Relaxed structures from a DFT study of Co(acac)2 adsorbed on Si-terminated CoSi2(111) precovered with 4.7 I per nm²

They can include metastable forms and reference structures, such as a clean host or a free molecule. Learned potentials proposed many of the starting structures, and made any amorphous part.

A slab (Co48I7Si96), relaxed in rev-vdW-DF2 with the first 72 atoms held:
151
Lattice="13.1029 0 0 -6.5515 11.3475 0 0 0 27.5" pbc="T T F"
Si 4.368 0 6
Si 10.919 0 6
Si 1.092 1.891 6
Si 7.643 1.891 6
Si -2.184 3.783 6
Si 4.368 3.783 6
Si 1.092 5.674 6
Si 7.643 5.674 6
Si -2.184 7.565 6
Si 4.368 7.565 6
Si -5.46 9.456 6
Si 1.092 9.456 6
Co 2.184 0 6.772
Co 8.735 0 6.772
Co -1.092 1.891 6.772
Co 5.46 1.891 6.772
Co 2.184 3.783 6.772
Co 8.735 3.783 6.772
Co -1.092 5.674 6.772
Co 5.459 5.674 6.772
Co -4.368 7.565 6.772
Co 2.184 7.565 6.772
Co -1.092 9.456 6.772
Co 5.459 9.456 6.772
Si 0 0 7.544
Si 6.551 0 7.544
Si 3.276 1.891 7.544
Si 9.827 1.891 7.544
Si 0 3.783 7.544
Si 6.551 3.783 7.544
Si -3.276 5.674 7.544
Si 3.276 5.674 7.544
Si 0 7.565 7.544
Si 6.551 7.565 7.544
Si -3.276 9.456 7.544
Si 3.276 9.456 7.544
Si 2.184 0 9.088
Si 8.735 0 9.088
Si -1.092 1.891 9.088
Si 5.46 1.891 9.088
Si 2.184 3.783 9.088
Si 8.735 3.783 9.088
Si -1.092 5.674 9.088
Si 5.459 5.674 9.088
Si -4.368 7.565 9.088
Si 2.184 7.565 9.088
Si -1.092 9.456 9.088
Si 5.459 9.456 9.088
Co 0 0 9.861
Co 6.551 0 9.861
Co 3.276 1.891 9.861
Co 9.827 1.891 9.861
Co 0 3.783 9.861
Co 6.551 3.783 9.861
Co -3.276 5.674 9.861
Co 3.276 5.674 9.861
Co 0 7.565 9.861
Co 6.551 7.565 9.861
Co -3.276 9.456 9.861
Co 3.276 9.456 9.861
Si 4.368 0 10.633
Si 10.919 0 10.633
Si 1.092 1.891 10.633
Si 7.643 1.891 10.633
Si -2.184 3.783 10.633
Si 4.368 3.783 10.633
Si 1.092 5.674 10.633
Si 7.643 5.674 10.633
Si -2.184 7.565 10.633
Si 4.368 7.565 10.633
Si -5.46 9.456 10.633
Si 1.092 9.456 10.633
Si 13.088 0.014 12.176
Si 3.295 1.897 12.177
Si 9.841 1.89 12.174
Si 0.022 3.774 12.168
Si 6.549 3.774 12.174
Si 3.28 5.683 12.176
Si 9.818 5.688 12.171
Si 0.007 7.569 12.178
Si 6.549 7.59 12.169
Si -3.284 9.448 12.178
Si 3.275 9.457 12.177
Si -0.012 11.345 12.167
Co 7.652 1.869 12.93
Co -2.164 3.801 12.911
Co 7.618 5.689 12.925
Co 1.117 1.888 12.951
Co 4.374 3.803 12.967
Co 1.092 5.661 12.954
Co -2.175 7.558 12.96
Co 4.385 7.573 12.968
Co -5.474 9.481 12.958
Co 1.087 9.48 12.96
Co -2.188 11.333 12.952
Co 4.353 11.343 12.984
Si 8.739 3.79 13.628
Si 2.192 0.002 13.727
Si -1.084 1.903 13.683
Si 5.465 1.892 13.69
Si 2.201 3.778 13.727
Si -1.083 5.675 13.728
Si 5.452 5.683 13.748
Si 2.183 7.57 13.668
Si 8.725 7.573 13.688
Si -1.099 9.444 13.725
Si 5.454 9.475 13.749
Si 2.181 11.346 13.76
Si 1.109 1.877 15.231
Si 7.697 1.878 15.204
Si -2.193 3.82 15.183
Si 1.084 5.635 15.232
Si 7.595 5.646 15.198
Si -2.199 7.507 15.246
Si 4.386 7.587 15.249
Si 1.063 9.491 15.244
Si 7.609 9.486 15.24
Si -2.172 11.323 15.229
Si 10.854 0.019 15.28
Si 4.411 3.807 15.262
Co 8.74 3.794 15.901
Co 5.497 1.889 16
Co 11.999 1.905 15.985
Co 2.168 7.564 15.963
Co 8.704 7.551 16
Co 2.202 3.747 16.082
Co -1.081 5.652 16.126
Co -1.121 9.405 16.081
Co 5.457 9.495 16.129
Co -4.33 11.341 16.099
Co 5.436 5.698 16.168
Co 2.154 11.335 16.198
Si -3.319 9.38 16.55
Si 6.495 0.032 16.644
Si -0.029 0.076 16.62
Si 3.373 1.881 16.56
Si -0.02 3.717 16.581
Si 3.228 5.738 16.616
Si 0.064 7.54 16.555
Si 6.602 7.58 16.596
Si 3.209 9.386 16.638
Si 9.864 2.015 16.656
Si 6.637 3.708 16.651
Si 9.719 5.654 16.651
I 1.644 0.082 18.729
I 2.184 4.282 18.721
I -1.74 5.678 18.742
I 4.891 9.132 18.745
I -0.965 9.855 18.735
I 8.915 0.775 18.767
I 6.014 5.183 18.75

A slab (Co48I7Si96), relaxed in rev-vdW-DF2 with the first 72 atoms held:
151
Lattice="13.1029 0 0 -6.5515 11.3475 0 0 0 27.5" pbc="T T F"
Si 4.368 0 6
Si 10.919 0 6
Si 1.092 1.891 6
Si 7.643 1.891 6
Si -2.184 3.783 6
Si 4.368 3.783 6
Si 1.092 5.674 6
Si 7.643 5.674 6
Si -2.184 7.565 6
Si 4.368 7.565 6
Si -5.46 9.456 6
Si 1.092 9.456 6
Co 2.184 0 6.772
Co 8.735 0 6.772
Co -1.092 1.891 6.772
Co 5.46 1.891 6.772
Co 2.184 3.783 6.772
Co 8.735 3.783 6.772
Co -1.092 5.674 6.772
Co 5.459 5.674 6.772
Co -4.368 7.565 6.772
Co 2.184 7.565 6.772
Co -1.092 9.456 6.772
Co 5.459 9.456 6.772
Si 0 0 7.544
Si 6.551 0 7.544
Si 3.276 1.891 7.544
Si 9.827 1.891 7.544
Si 0 3.783 7.544
Si 6.551 3.783 7.544
Si -3.276 5.674 7.544
Si 3.276 5.674 7.544
Si 0 7.565 7.544
Si 6.551 7.565 7.544
Si -3.276 9.456 7.544
Si 3.276 9.456 7.544
Si 2.184 0 9.088
Si 8.735 0 9.088
Si -1.092 1.891 9.088
Si 5.46 1.891 9.088
Si 2.184 3.783 9.088
Si 8.735 3.783 9.088
Si -1.092 5.674 9.088
Si 5.459 5.674 9.088
Si -4.368 7.565 9.088
Si 2.184 7.565 9.088
Si -1.092 9.456 9.088
Si 5.459 9.456 9.088
Co 0 0 9.861
Co 6.551 0 9.861
Co 3.276 1.891 9.861
Co 9.827 1.891 9.861
Co 0 3.783 9.861
Co 6.551 3.783 9.861
Co -3.276 5.674 9.861
Co 3.276 5.674 9.861
Co 0 7.565 9.861
Co 6.551 7.565 9.861
Co -3.276 9.456 9.861
Co 3.276 9.456 9.861
Si 4.368 0 10.633
Si 10.919 0 10.633
Si 1.092 1.891 10.633
Si 7.643 1.891 10.633
Si -2.184 3.783 10.633
Si 4.368 3.783 10.633
Si 1.092 5.674 10.633
Si 7.643 5.674 10.633
Si -2.184 7.565 10.633
Si 4.368 7.565 10.633
Si -5.46 9.456 10.633
Si 1.092 9.456 10.633
Si 6.533 0.006 12.17
Si 13.092 0.014 12.178
Si 3.29 1.878 12.169
Si 9.815 1.895 12.181
Si 0.021 3.78 12.172
Si 6.541 3.764 12.178
Si -3.261 5.684 12.166
Si 3.285 5.665 12.181
Si 0.018 7.563 12.178
Si 6.553 7.583 12.166
Si -3.272 9.462 12.183
Si 3.263 9.473 12.172
Co -2.168 3.8 12.921
Co 7.647 5.679 12.879
Co 4.374 7.588 12.921
Co 4.368 0.001 13.003
Co 10.898 0.004 12.969
Co 1.117 1.895 12.954
Co 7.624 1.878 12.977
Co 4.366 3.759 12.977
Co 1.106 5.657 12.969
Co -2.163 7.559 12.952
Co 1.082 9.48 12.954
Co 7.628 9.471 12.952
Si -1.089 1.904 13.672
Si 8.738 3.787 13.659
Si -1.068 5.675 13.733
Si 5.462 5.678 13.659
Si -4.363 7.572 13.674
Si 2.194 7.574 13.673
Si -1.098 9.445 13.727
Si 5.449 9.478 13.734
Si -4.375 11.337 13.727
Si 8.717 0.015 13.754
Si 5.456 1.886 13.789
Si 2.206 3.774 13.754
Si 7.638 5.665 15.126
Si 1.112 1.892 15.228
Si -2.193 3.833 15.196
Si -2.198 7.492 15.239
Si 4.417 7.582 15.196
Si 7.587 9.406 15.239
Si 1.083 9.474 15.228
Si 10.862 0.022 15.253
Si 7.643 1.937 15.274
Si 4.407 3.805 15.274
Si 1.139 5.636 15.253
Si -2.196 11.327 15.29
Co -1.1 1.916 15.976
Co 8.742 3.807 15.956
Co 5.478 5.691 15.955
Co 8.712 7.524 15.989
Co 2.21 7.571 15.976
Co -1.051 5.659 16.12
Co -1.127 9.382 16.074
Co 5.427 9.484 16.12
Co -4.415 11.28 16.074
Co 8.698 0.014 16.158
Co 5.449 1.874 16.201
Co 2.214 3.757 16.159
Si 13.036 0.069 16.545
Si 0.093 7.542 16.545
Si -3.336 9.352 16.545
Si 3.25 1.842 16.614
Si -0.014 3.714 16.582
Si 3.224 9.41 16.582
Si -0.03 11.301 16.614
Si 9.867 2.004 16.66
Si 6.621 3.902 16.681
Si 9.735 5.659 16.686
Si 3.354 5.765 16.66
Si 6.585 7.477 16.686
I 2.277 0.464 18.721
I -1.628 5.661 18.745
I 5.718 8.982 18.745
I -0.736 9.772 18.721
I 9.292 0.482 18.753
I 5.834 2.541 18.781
I 2.326 4.506 18.754

A slab (Co48I7Si96), relaxed in rev-vdW-DF2 with the first 72 atoms held:
151
Lattice="13.1029 0 0 -6.5515 11.3475 0 0 0 27.5" pbc="T T F"
Si 4.368 0 6
Si 10.919 0 6
Si 1.092 1.891 6
Si 7.643 1.891 6
Si -2.184 3.783 6
Si 4.368 3.783 6
Si 1.092 5.674 6
Si 7.643 5.674 6
Si -2.184 7.565 6
Si 4.368 7.565 6
Si -5.46 9.456 6
Si 1.092 9.456 6
Co 2.184 0 6.772
Co 8.735 0 6.772
Co -1.092 1.891 6.772
Co 5.46 1.891 6.772
Co 2.184 3.783 6.772
Co 8.735 3.783 6.772
Co -1.092 5.674 6.772
Co 5.459 5.674 6.772
Co -4.368 7.565 6.772
Co 2.184 7.565 6.772
Co -1.092 9.456 6.772
Co 5.459 9.456 6.772
Si 0 0 7.544
Si 6.551 0 7.544
Si 3.276 1.891 7.544
Si 9.827 1.891 7.544
Si 0 3.783 7.544
Si 6.551 3.783 7.544
Si -3.276 5.674 7.544
Si 3.276 5.674 7.544
Si 0 7.565 7.544
Si 6.551 7.565 7.544
Si -3.276 9.456 7.544
Si 3.276 9.456 7.544
Si 2.184 0 9.088
Si 8.735 0 9.088
Si -1.092 1.891 9.088
Si 5.46 1.891 9.088
Si 2.184 3.783 9.088
Si 8.735 3.783 9.088
Si -1.092 5.674 9.088
Si 5.459 5.674 9.088
Si -4.368 7.565 9.088
Si 2.184 7.565 9.088
Si -1.092 9.456 9.088
Si 5.459 9.456 9.088
Co 0 0 9.861
Co 6.551 0 9.861
Co 3.276 1.891 9.861
Co 9.827 1.891 9.861
Co 0 3.783 9.861
Co 6.551 3.783 9.861
Co -3.276 5.674 9.861
Co 3.276 5.674 9.861
Co 0 7.565 9.861
Co 6.551 7.565 9.861
Co -3.276 9.456 9.861
Co 3.276 9.456 9.861
Si 4.368 0 10.633
Si 10.919 0 10.633
Si 1.092 1.891 10.633
Si 7.643 1.891 10.633
Si -2.184 3.783 10.633
Si 4.368 3.783 10.633
Si 1.092 5.674 10.633
Si 7.643 5.674 10.633
Si -2.184 7.565 10.633
Si 4.368 7.565 10.633
Si -5.46 9.456 10.633
Si 1.092 9.456 10.633
Si 6.571 0.015 12.177
Si 3.261 1.886 12.168
Si 9.816 1.911 12.18
Si -0.008 3.801 12.177
Si 6.566 3.781 12.179
Si -3.267 5.672 12.173
Si 3.276 5.654 12.172
Si 6.546 7.542 12.176
Si -0.003 7.587 12.179
Si -3.267 9.461 12.177
Si 3.283 9.468 12.172
Si 6.545 11.326 12.173
Co 4.384 0.019 12.93
Co 10.914 0.019 12.949
Co 1.066 1.886 12.915
Co 4.376 3.754 12.933
Co 1.093 5.7 12.944
Co 4.348 7.553 12.922
Co 7.648 9.425 12.931
Co 7.641 1.903 13.011
Co -2.181 3.794 12.987
Co 7.665 5.67 12.966
Co -2.192 7.569 12.963
Co 1.114 9.471 12.962
Si 8.748 0.018 13.742
Si 12.004 1.896 13.723
Si 2.172 3.776 13.662
Si -1.076 5.696 13.718
Si 5.458 5.66 13.676
Si 2.183 7.573 13.733
Si 8.737 7.553 13.749
Si 5.454 9.442 13.668
Si -1.086 9.475 13.688
Si -4.375 11.336 13.658
Si 5.46 1.884 13.756
Si 8.742 3.793 13.761
Si 4.322 0.03 15.21
Si 1.057 1.844 15.186
Si 4.346 3.719 15.209
Si 1.147 5.685 15.229
Si 4.334 7.514 15.2
Si -2.212 7.593 15.249
Si 7.645 9.383 15.214
Si 1.12 9.477 15.239
Si 4.412 11.329 15.23
Si 7.586 1.908 15.306
Si -2.142 3.809 15.264
Si 7.603 5.686 15.256
Co 2.181 3.747 15.956
Co 5.428 5.643 15.976
Co 5.455 9.416 15.965
Co -1.107 9.482 16.001
Co -4.411 11.309 15.951
Co 8.771 0.023 16.106
Co -1.088 1.9 16.107
Co 8.769 3.813 16.134
Co -1.016 5.707 16.056
Co 2.18 7.582 16.127
Co 5.438 1.874 16.177
Co 8.736 7.542 16.159
Si 9.847 1.907 16.498
Si 0.087 3.784 16.56
Si -3.218 5.694 16.584
Si -0.023 7.663 16.56
Si -3.254 9.529 16.637
Si 3.358 9.456 16.585
Si -0.028 11.296 16.635
Si 3.133 1.849 16.654
Si 6.492 3.829 16.652
Si 3.311 5.566 16.668
Si 6.436 7.539 16.672
Si 6.585 11.235 16.664
I 12.236 1.35 18.742
I -1.531 5.66 18.708
I 2.446 6.992 18.744
I 1.693 11.062 18.737
I 4.661 1.824 18.767
I 8.12 3.735 18.752
I 8.083 7.799 18.755

A slab (C10Co49H14I7O4Si96, net moment 1.1 μB), relaxed in rev-vdW-DF2 with the first 72 atoms held:
180
Lattice="13.1029 0 0 -6.5515 11.3475 0 0 0 30" pbc="T T F"
Si 4.368 0 6
Si 10.919 0 6
Si 1.092 1.891 6
Si 7.643 1.891 6
Si -2.184 3.783 6
Si 4.368 3.783 6
Si 1.092 5.674 6
Si 7.643 5.674 6
Si -2.184 7.565 6
Si 4.368 7.565 6
Si -5.46 9.456 6
Si 1.092 9.456 6
Co 2.184 0 6.772
Co 8.735 0 6.772
Co -1.092 1.891 6.772
Co 5.46 1.891 6.772
Co 2.184 3.783 6.772
Co 8.735 3.783 6.772
Co -1.092 5.674 6.772
Co 5.459 5.674 6.772
Co -4.368 7.565 6.772
Co 2.184 7.565 6.772
Co -1.092 9.456 6.772
Co 5.459 9.456 6.772
Si 0 0 7.544
Si 6.551 0 7.544
Si 3.276 1.891 7.544
Si 9.827 1.891 7.544
Si 0 3.783 7.544
Si 6.551 3.783 7.544
Si -3.276 5.674 7.544
Si 3.276 5.674 7.544
Si 0 7.565 7.544
Si 6.551 7.565 7.544
Si -3.276 9.456 7.544
Si 3.276 9.456 7.544
Si 2.184 0 9.088
Si 8.735 0 9.088
Si -1.092 1.891 9.088
Si 5.46 1.891 9.088
Si 2.184 3.783 9.088
Si 8.735 3.783 9.088
Si -1.092 5.674 9.088
Si 5.459 5.674 9.088
Si -4.368 7.565 9.088
Si 2.184 7.565 9.088
Si -1.092 9.456 9.088
Si 5.459 9.456 9.088
Co 0 0 9.861
Co 6.551 0 9.861
Co 3.276 1.891 9.861
Co 9.827 1.891 9.861
Co 0 3.783 9.861
Co 6.551 3.783 9.861
Co -3.276 5.674 9.861
Co 3.276 5.674 9.861
Co 0 7.565 9.861
Co 6.551 7.565 9.861
Co -3.276 9.456 9.861
Co 3.276 9.456 9.861
Si 4.368 0 10.633
Si 10.919 0 10.633
Si 1.092 1.891 10.633
Si 7.643 1.891 10.633
Si -2.184 3.783 10.633
Si 4.368 3.783 10.633
Si 1.092 5.674 10.633
Si 7.643 5.674 10.633
Si -2.184 7.565 10.633
Si 4.368 7.565 10.633
Si -5.46 9.456 10.633
Si 1.092 9.456 10.633
Si 0.025 0.003 12.17
Si 3.264 1.895 12.175
Si 9.839 1.908 12.165
Si -0.007 3.775 12.178
Si 6.539 3.808 12.173
Si 3.249 5.682 12.172
Si 9.82 5.665 12.174
Si -0.006 7.548 12.176
Si 6.555 7.564 12.178
Si -3.258 9.443 12.169
Si 3.283 9.45 12.165
Si 0.002 11.336 12.17
Co 10.941 0.013 12.916
Co 7.645 1.913 12.908
Co 4.344 3.802 12.941
Co 4.363 7.554 12.947
Co 1.1 9.431 12.942
Co -5.426 9.456 12.943
Co -2.193 11.343 12.938
Co 1.091 1.888 12.997
Co -2.187 3.787 12.998
Co 1.073 5.665 12.984
Co 7.64 5.68 12.99
Co -2.188 7.553 12.97
Si 8.74 0.005 13.6
Si 5.46 1.898 13.637
Si 5.471 9.455 13.642
Si 2.195 0 13.741
Si -1.091 1.892 13.737
Si 2.168 3.783 13.734
Si 8.725 3.789 13.735
Si -1.102 5.678 13.745
Si 5.449 5.676 13.725
Si -4.366 7.563 13.735
Si 2.186 7.558 13.734
Si -1.079 9.453 13.696
Si 7.644 1.868 15.178
Si 4.35 3.747 15.204
Si -2.186 7.582 15.246
Si 4.339 7.582 15.24
Si 1.121 9.426 15.237
Si -5.436 9.456 15.211
Si -2.167 11.325 15.214
Si 4.385 11.328 15.185
Si 1.098 1.84 15.28
Si 10.905 3.752 15.274
Si 1.062 5.682 15.27
Si 7.62 5.687 15.274
Co 5.476 1.851 15.931
Co 5.448 9.442 15.926
Co 2.199 11.336 15.862
Co -1.094 9.48 16.023
Co 2.167 0.006 16.131
Co 11.981 1.888 16.113
Co 2.163 3.775 16.105
Co 8.713 3.795 16.113
Co 5.44 5.632 16.083
Co -1.117 5.737 16.117
Co -4.396 7.617 16.113
Co 2.203 7.505 16.167
Si 6.496 3.683 16.541
Si -0.022 3.783 16.549
Si 3.273 5.659 16.502
Si 9.756 1.802 16.568
Si 3.376 1.861 16.594
Si 9.798 5.685 16.552
Si 6.492 7.634 16.596
Si -3.2 9.465 16.63
Si 6.496 11.252 16.589
Si 6.622 0 16.683
Si 0 7.657 16.664
Si 3.289 9.542 16.712
C 1.899 7.874 18.21
O 0.445 8.224 18.234
C 2.851 9.023 18.559
Co -0.358 9.974 18.566
I 12.131 1.166 18.715
I 8.674 3.053 18.723
I 2.622 3.245 18.717
I -0.926 4.954 18.678
I 5.657 5.96 18.741
I -3.888 7.067 18.7
I -4.165 10.751 18.723
H 3.797 8.555 18.876
O 5.57 0.32 19.149
H 1.489 5.91 19.076
C 2.037 6.826 19.303
H 3.089 6.571 19.469
C 2.434 10.016 19.55
O 1.303 10.542 19.565
H 5.386 2.672 19.845
O -1.041 9.046 20.148
H 1.617 7.246 20.238
C 5.338 0.59 20.385
H 4.432 10.225 20.366
C 5.424 2.05 20.746
C 3.386 10.382 20.656
H 9.775 0.069 20.984
H 6.393 2.227 21.243
C -1.508 9.616 21.189
H 4.629 2.345 21.445
C -1.527 11.006 21.383
H 3.166 9.711 21.506
H -2.999 8.246 21.868
C -2.063 8.692 22.243
H 4.73 0.042 22.359
H -1.361 7.866 22.423
H -2.276 9.215 23.183

A slab (C10Co49H14I7O4Si96, net moment 2.2 μB), relaxed in rev-vdW-DF2 with the first 72 atoms held:
180
Lattice="13.1029 0 0 -6.5515 11.3475 0 0 0 30" pbc="T T F"
Si 4.368 0 6
Si 10.919 0 6
Si 1.092 1.891 6
Si 7.643 1.891 6
Si -2.184 3.783 6
Si 4.368 3.783 6
Si 1.092 5.674 6
Si 7.643 5.674 6
Si -2.184 7.565 6
Si 4.368 7.565 6
Si -5.46 9.456 6
Si 1.092 9.456 6
Co 2.184 0 6.772
Co 8.735 0 6.772
Co -1.092 1.891 6.772
Co 5.46 1.891 6.772
Co 2.184 3.783 6.772
Co 8.735 3.783 6.772
Co -1.092 5.674 6.772
Co 5.459 5.674 6.772
Co -4.368 7.565 6.772
Co 2.184 7.565 6.772
Co -1.092 9.456 6.772
Co 5.459 9.456 6.772
Si 0 0 7.544
Si 6.551 0 7.544
Si 3.276 1.891 7.544
Si 9.827 1.891 7.544
Si 0 3.783 7.544
Si 6.551 3.783 7.544
Si -3.276 5.674 7.544
Si 3.276 5.674 7.544
Si 0 7.565 7.544
Si 6.551 7.565 7.544
Si -3.276 9.456 7.544
Si 3.276 9.456 7.544
Si 2.184 0 9.088
Si 8.735 0 9.088
Si -1.092 1.891 9.088
Si 5.46 1.891 9.088
Si 2.184 3.783 9.088
Si 8.735 3.783 9.088
Si -1.092 5.674 9.088
Si 5.459 5.674 9.088
Si -4.368 7.565 9.088
Si 2.184 7.565 9.088
Si -1.092 9.456 9.088
Si 5.459 9.456 9.088
Co 0 0 9.861
Co 6.551 0 9.861
Co 3.276 1.891 9.861
Co 9.827 1.891 9.861
Co 0 3.783 9.861
Co 6.551 3.783 9.861
Co -3.276 5.674 9.861
Co 3.276 5.674 9.861
Co 0 7.565 9.861
Co 6.551 7.565 9.861
Co -3.276 9.456 9.861
Co 3.276 9.456 9.861
Si 4.368 0 10.633
Si 10.919 0 10.633
Si 1.092 1.891 10.633
Si 7.643 1.891 10.633
Si -2.184 3.783 10.633
Si 4.368 3.783 10.633
Si 1.092 5.674 10.633
Si 7.643 5.674 10.633
Si -2.184 7.565 10.633
Si 4.368 7.565 10.633
Si -5.46 9.456 10.633
Si 1.092 9.456 10.633
Si 0.019 0.004 12.174
Si 6.562 0 12.183
Si 3.285 1.909 12.168
Si 9.807 1.879 12.167
Si 0.012 3.789 12.181
Si 6.546 3.791 12.178
Si 3.277 5.66 12.171
Si 9.806 5.675 12.167
Si 0.007 7.553 12.175
Si 6.554 7.561 12.187
Si 3.274 9.428 12.172
Si -3.271 9.481 12.17
Co 10.893 3.781 12.905
Co -2.201 7.57 12.905
Co 1.105 9.436 12.946
Co 4.362 11.33 12.897
Co 4.368 0.027 12.953
Co 1.12 1.897 12.968
Co 7.64 1.903 12.966
Co 4.365 3.785 12.995
Co 1.116 5.68 12.989
Co 7.65 5.669 12.998
Co 4.354 7.541 12.964
Co -5.44 9.466 12.958
Si 12.001 1.884 13.618
Si -1.106 5.67 13.645
Si 2.196 0.009 13.746
Si 5.475 1.898 13.733
Si 5.467 5.678 13.739
Si -4.371 7.575 13.726
Si 5.459 9.45 13.669
Si -1.084 9.457 13.653
Si 2.185 11.334 13.702
Si 2.181 3.788 13.767
Si 8.737 3.768 13.755
Si 2.188 7.569 13.779
Si 4.385 0.012 15.234
Si 10.911 3.733 15.18
Si -2.202 7.56 15.168
Si 1.111 9.435 15.246
Si -5.445 9.481 15.241
Si 4.33 11.327 15.186
Si 1.075 1.892 15.25
Si 7.677 1.852 15.257
Si 4.338 3.781 15.273
Si 1.07 5.695 15.277
Si 7.7 5.664 15.282
Si 4.339 7.575 15.257
Co 12.02 1.864 15.879
Co -1.096 5.672 15.927
Co -1.095 9.454 15.936
Co 5.455 9.444 15.965
Co 2.197 11.326 16.029
Co 2.187 0.002 16.135
Co 5.496 1.893 16.079
Co 5.512 5.657 16.079
Co -4.36 7.578 16.094
Co 8.842 3.724 16.152
Co 2.176 3.794 16.164
Co 2.218 7.611 16.207
Si 6.603 3.766 16.515
Si 6.533 7.633 16.547
Si 3.29 1.884 16.578
Si -0.128 3.768 16.603
Si -3.167 5.668 16.605
Si 3.295 5.692 16.593
Si -0.118 7.573 16.637
Si -3.176 9.459 16.58
Si 6.439 11.341 16.615
Si 0.05 11.28 16.664
Si 9.948 1.756 16.801
Si 3.389 9.585 16.857
O 10.385 1.706 18.474
Co 1.481 11.216 18.501
O 3.411 10.225 18.618
I 4.818 1.713 18.705
I 1.398 3.643 18.741
I 8.038 3.798 18.68
I 4.833 5.688 18.717
I -3.988 7.38 18.737
I 1.426 7.457 18.739
I -5.033 11.094 18.737
H 5.563 8.674 19.166
O 0.112 10.165 19.416
C 10.915 1.509 19.633
C 4.346 10.349 19.559
H -1.495 3.527 19.794
C 4.987 9.094 20.014
C 11.245 0.23 20.104
O 8.277 0.908 20.132
H 4.227 8.343 20.278
H -2.385 9.671 20.333
C 11.198 2.737 20.439
C -0.369 10.308 20.592
H -1.254 8.357 20.668
H 10.251 3.117 20.856
H 5.673 9.26 20.854
C -1.509 9.392 20.942
H 11.87 0.195 20.998
C 7.659 0.823 21.253
H -1.213 2.533 21.265
C 0.084 11.256 21.526
H 7.963 2.832 21.939
H -1.778 9.445 22.004
C 8.089 1.804 22.315
H 9.157 1.665 22.539
H -0.388 11.283 22.507
H 7.512 1.69 23.241
